Computed values

With r2SCAN+rVV10, we obtain for ordered GeS0.5Se0.25Te0.25 in Pm an enthalpy of formation of -0.19 eV atom⁻¹.